Calculated properties

tetragonal Nb3Mo2Al (No. 123) | HSE06 | calculated band-gap energy 0.00 eV
monoclinic PdAg (No. 11) | PBEsol+SOC | calculated band-gap energy 0.00 eV
hexagonal Sr3Ni (No. 182) | HSE06 | calculated band-gap energy 0.00 eV
VPtSe2Te2 (Cm), spins parallel | rVV10 | calculated band-gap energy 0.00 eV
Fe4PtPd3 (C2/m) | PBEsol | calculated band-gap energy 0.00 eV
trigonal Mn3NbZn8 (No. 156), in the Ti3NbZn8 lattice | PBEsol+DMFT | calculated band-gap energy 0.00 eV
trigonal Zr3S5Te (No. 156) | rev-vdW-DF2 | calculated band-gap energy 0.00 eV
orthorhombic Al4B3P7 (No. 44) | HSE06 | calculated band-gap energy 1.46 eV